Computed values

| crystal | symmetry | system | functional | remark | result |
|---|---|---|---|---|---|
| ZrNi2Si2 | I4/mmm | r2SCAN structure | r²SCAN + SOC | - | product ρλ of resistivity and mean free path (constant mean free path, along a) 11.7 ×10⁻¹⁶ Ω m²; product ρλ of resistivity and mean free path (constant mean free path, along c) 7.25 ×10⁻¹⁶ Ω m²; product ρλ of resistivity and mean free path (constant mean free path, from the conductivity's mean over directions) 9.71 ×10⁻¹⁶ Ω m² |
| CuZrSiAs | P4/nmm, No. 129 | cell and coordinates from the r²SCAN meta-GGA | PBEsol | - | product ρλ of resistivity and mean free path (constant mean free path, along a) 24.6 ×10⁻¹⁶ Ω m²; product ρλ of resistivity and mean free path (constant mean free path, along c) 55.5 ×10⁻¹⁶ Ω m²; product ρλ of resistivity and mean free path (constant mean free path, from the conductivity's mean over directions) 30.2 ×10⁻¹⁶ Ω m² |
| NbZrP | Pnma, No. 62 | crystal structure from r2SCAN, cell edges b, a, c in order of increasing length | HSE06 | - | product ρλ of resistivity and mean free path (constant mean free path, along a) 18.4 ×10⁻¹⁶ Ω m²; product ρλ of resistivity and mean free path (constant mean free path, along b) 25.4 ×10⁻¹⁶ Ω m²; product ρλ of resistivity and mean free path (constant mean free path, along c) 19.6 ×10⁻¹⁶ Ω m²; product ρλ of resistivity and mean free path (constant mean free path, from the conductivity's mean over directions) 20.7 ×10⁻¹⁶ Ω m² |
| NbTe4 | P4/mcc | r2SCAN structure | HSE06 | without dispersion, so weakly bound layers or chains may lie too far apart | product ρλ of resistivity and mean free path (constant mean free path, along a) 78.6 ×10⁻¹⁶ Ω m²; product ρλ of resistivity and mean free path (constant mean free path, along c) 22.3 ×10⁻¹⁶ Ω m²; product ρλ of resistivity and mean free path (constant mean free path, from the conductivity's mean over directions) 42.7 ×10⁻¹⁶ Ω m² |